transition-state theory on r2SCAN+rVV10 run on clean Ru(0001), reaction Ru(tmm)(CO)3 → Ru(tmm)(CO)2* + CO* (Ru(tmm)(CO)3 = tricarbonyl(trimethylenemethane)ruthenium) at a full inhibitor layer of butyltrihydroxysilane (bound by Si(nBu)(OH)3 → SiC4H11O3* + ½ H2; 5.1 per nm²), 1.57 nm² supercell, gas pressure 10 Pa (remark: not checked against measurements; a structure isn't fully relaxed; from a constrained structure, not a true saddle; the inhibitors move aside, over an unknown barrier; with estimated vibrations) finished: log10 of the pre-exponential factor for the reaction from the adsorbed state in s⁻¹ at 250 °C = 12.5, log10 of the first-order rate constant for reaction of the adsorbed species, in s⁻¹, at 250 °C = -41.1
transition-state theory on r2SCAN+rVV10 run on bare Cu(111), reaction Ru(tmm)(CO)3 → Ru(tmm)(CO)2* + CO* (Ru(tmm)(CO)3 = tricarbonyl(trimethylenemethane)ruthenium) at a full inhibitor layer of methanesulfonic acid (bound by MeSO3H → CH3SO3* + ½ H2; 5.4 per nm²), less one molecule per cell,, 1.48 nm² cell, gas at 10 Pa (remark: not checked against measurements; from a constrained structure, not a true saddle; the inhibitors move aside, over an unknown barrier; the reference layer relaxed to a lower form; with estimated vibrations) finished: log10 of the pre-exponential factor for the reaction from the adsorbed state in s⁻¹ at 250 °C = 12.6, log10 of the first-order rate constant for reaction of the adsorbed species, in s⁻¹, at 250 °C = -5.6